First-principles data

Calculations on Sc$_{3}$Co$_{2}$Ga$_{9}$ [Immm, no. 71] with DFT (r2SCAN) yield a density of 6.63 g/cm³, a formation energy with respect to competing phases of 32 meV atom⁻¹, an atomization energy per atom of 3.85 eV per atom and a density of states at the Fermi level of 0.19 per eV per atom.